First-principles data

[transition-state theory on rev-vdW-DF2//r2SCAN+rVV10 (no better than guessing on published processes)] clean Ru(0001) vs. amorphous SiO2 with 4.1 OH/nm², initial uptake of tricarbonyl(trimethylenemethane)ruthenium after the inhibitor butanal (100 Pa; a full layer wherever it stays), precursor at 10 Pa (remark: this method missed its lab check on sticking probabilities; first steps on ideal surfaces, not a film's selectivity; one patch of a glass that a learned potential made; the reference surface relaxed to a lower form; the slab has a lower form; this approach missed its lab check on selectivity; uptake on Ru(0001) may be too high): orders of magnitude by which uptake on Ru(0001) is faster than on SiO2 at 150 °C = -4.0